Simulation summary

According to LAK on r2SCAN geometries, a Zn atom (neighbours O at 1.92, 1.93, 1.97 and 1.97 Å; nearest metal Ga at 2.93 Å; 4.37 Å from the defect) at an O vacancy holding one H (charge 0; as H on metal; the missing O was bonded to 2 In, 1 Ga and 1 Zn; nearest metals Zn at 2.1 Å, In at 2.2 Å, In at 2.2 Å, Ga at 2.2 Å and Zn at 3.4 Å) in a-In–Ga–Zn–O with cation ratio In:Ga:Zn = 2:1:3 (remark: not checked against measurements; a learned potential made the glass; the isotropic part lacks core polarization; this form is never the stable one in HSE06) has an isotropic ⁶⁷Zn hyperfine coupling constant of -10.7 MHz, a principal ⁶⁷Zn hyperfine coupling constant of smallest magnitude of -10.3 MHz, a principal ⁶⁷Zn HFCC (middle in magnitude) of -10.6 MHz and a ⁶⁷Zn hyperfine tensor eigenvalue of greatest magnitude of -11.3 MHz. According to LAK on r2SCAN geometries, a Zn atom (neighbours O at 1.82, 1.90 and 2.18 Å; nearest metal Ga at 2.75 Å; 1.68 Å from the defect) at an O vacancy (charge +1; the missing O was bonded to 1 In, 1 Ga and 1 Zn; nearest metals Zn at 1.7 Å, Ga at 2.1 Å, In at 2.5 Å, Ga at 3.2 Å and Ga at 3.5 Å) in amorphous InGaZnO4 quenched at 270 K/ps (remark: not checked against measurements; a learned potential made the glass; the isotropic part lacks core polarization; this form is never the stable one in HSE06) has an isotropic ⁶⁷Zn hyperfine coupling constant of 103 MHz, a principal ⁶⁷Zn hyperfine coupling constant of smallest magnitude of 90.0 MHz, a principal ⁶⁷Zn HFCC (middle in magnitude) of 97.0 MHz and a ⁶⁷Zn hyperfine tensor eigenvalue of greatest magnitude of 122 MHz. According to HSE06 on r2SCAN geometries, a Zn atom (neighbours O at 1.96, 1.98, 1.99 and 2.07 Å; nearest metal In at 2.98 Å; 2.23 Å from the defect) at an O vacancy (charge +1; the missing O was bonded to 1 Ga and 3 Zn; nearest metals Ga at 1.8 Å, Zn at 2.1 Å, Zn at 2.2 Å, Zn at 2.2 Å and In at 2.9 Å) in a-In–Ga–Zn–O with cation ratio In:Ga:Zn = 1:1:2 (remark: not checked against measurements; a learned potential made the glass; it may ionize in a larger cell; the isotropic part lacks core polarization; this form is never the stable one in HSE06) has an isotropic ⁶⁷Zn hyperfine coupling constant of 21.8 MHz, a principal ⁶⁷Zn hyperfine coupling constant of smallest magnitude of 19.1 MHz, a principal ⁶⁷Zn HFCC (middle in magnitude) of 20.7 MHz and a ⁶⁷Zn hyperfine tensor eigenvalue of greatest magnitude of 25.6 MHz. According to HSE06 on r2SCAN geometries, a Zn atom (neighbours O at 1.95, 1.98 and 1.99 Å; nearest metal Zn at 2.65 Å; 2.04 Å from the defect) at an O vacancy holding one H (charge 0; as H on metal; the missing O was bonded to 1 In and 3 Zn; nearest metals Zn at 2.0 Å, Zn at 2.2 Å, Zn at 2.3 Å, In at 2.4 Å and Zn at 2.7 Å) in non-crystalline In-Zn oxide of metal composition In:Zn = 1:2 (remark: not checked against measurements; a learned potential made the glass; it may ionize in a larger cell; the isotropic part lacks core polarization; this form is never the stable one in HSE06) has an isotropic ⁶⁷Zn hyperfine coupling constant of 250 MHz, a principal ⁶⁷Zn hyperfine coupling constant of smallest magnitude of 237 MHz, a principal ⁶⁷Zn HFCC (middle in magnitude) of 241 MHz and a ⁶⁷Zn hyperfine tensor eigenvalue of greatest magnitude of 271 MHz.